crystal; symmetry; case; theory; remark; defect formation energy [eV]
Ga3BNP3; Amm2, orthorhombic; V_N⁰ defect, 48-atom supercell, elemental reference states; r2SCAN+rVV10; -; 2.5
ZrPd14In; P4/mmm, tetragonal; V_Pd⁰ defect (site 1 of 5), 32-atom supercell, elemental reference states; HSE06; doubtful: it includes the strain energy of another functional's geometry; 1.7
Rb2HgC4N4; I41/amd, tetragonal; C_N⁰ defect, 44-atom supercell, elemental reference states; r²SCAN; -; 4.9
Ti2SiAsTe2; -; As_Ti⁰ defect in a sheet, 24-atom supercell, elemental reference states; BEEF-vdW; doubtful: it includes the strain energy of another functional's geometry; 3.4
GeSi7; Pmn21; neutral Si vacancy (site 7 of 7), 32-atom cell, Si-rich; r²SCAN; -; 3.2
Pd5Bi2; P-1, triclinic; V_Pd⁰ defect (site 1 of 4), supercell size: 28 atoms, chemical potential limit: Bi-rich; HSE06; doubtful: it includes the strain energy of another functional's geometry; 0.4
Cd8S2Se5Te; Cm, monoclinic; V_Se⁰ defect (site 5 of 5), 32-atom supercell, elemental reference states; PBEsol; -; 2.5
HfPt2Ag; P4/mmm, tetragonal; C_i⁰ defect, 32-atom supercell, elemental reference states; r²SCAN; -; 2.4
Nb6Si5; C2/c, monoclinic; V_Nb⁰ defect (5-fold site), supercell size: 44 atoms, chemical potential limit: Si-rich; BEEF-vdW; doubtful: it includes the strain energy of another functional's geometry; 1.5
Mo2ZnO4; P-1; neutral Mo vacancy (site 2 of 2), 42-atom cell, from the pure elements; r2SCAN+SOC; doubtful: it includes the strain energy of another functional's geometry; 0.8
VBr2I; Cmcm, orthorhombic; v_V⁰ defect, 32-atom supercell, elemental reference states; r2SCAN+D3(BJ); -; 4.1
Si4Sn3Ge; P-43m, cubic; Si_Ge⁰ defect, 32-atom supercell, elemental reference states; r²SCAN; -; 0.0
Pb4SnS5; C2/m, monoclinic; V_Pb⁰ defect (site 1 of 2), 30-atom supercell, elemental reference states; SCAN+rVV10; doubtful: it includes the strain energy of another functional's geometry; 1.5
Sr2IrGaO6; C2/m, monoclinic; V_Sr⁰ defect, 30-atom supercell, elemental reference states; r²SCAN; doubtful: two programs disagree under PBEsol; 7.3
Al2TaNbO8; Cm, monoclinic; He_i⁰ defect, 36-atom supercell, elemental reference states; MACE-MPA-0 (machine-learned potential); -; 0.2
In2Al3N5; R3m, rhombohedral; V_Al⁰ defect (site 2 of 3), 40-atom supercell, elemental reference states; PBEsol; doubtful: the cell isn't fully relaxed; 9.0
Mg3Ir2ZnSi2; P3m1; neutral Ir vacancy (site 2 of 2), 32-atom cell, from the pure elements; PBEsol; doubtful; 3.5
InAl2BP4; R3m, rhombohedral; P_Al⁰ defect (site 1 of 2), 32-atom supercell, elemental reference states; MACE-MPA-0 (machine-learned potential); -; 2.3
TcBr3 (technetium(III) bromide); Pmmn, orthorhombic; V_Tc⁰ defect, supercell size: 32 atoms, chemical potential limit: Br-rich; PET-OMat-S (machine-learned potential); doubtful: it includes the strain energy of another functional's geometry; -2.0
Sn2ZnO3; Pmn21, orthorhombic; V_Zn⁰ defect, 24-atom supercell, elemental reference states; LDA; doubtful: it includes the strain energy of another functional's geometry; 2.5
Ga2AlP3; Cm, monoclinic; V_P⁰ defect (site 4 of 6), 36-atom supercell, elemental reference states; SOGGA; doubtful: it includes the strain energy of another functional's geometry; 3.7
CaCoNiGe2; I-4m2, tetragonal; Ge_i⁰ defect, 25-atom supercell, elemental reference states; HSE06; doubtful: it includes the strain energy of another functional's geometry; 3.0
Cs3CdCl5; I4/mcm, tetragonal; V_Cl⁰ defect (6-fold site), 36-atom supercell, elemental reference states; PBEsol; -; 3.2
Ti4Co7Si6; Im-3m; neutral Co-on-Ti antisite, 34-atom cell, from the pure elements; r²SCAN; -; 1.9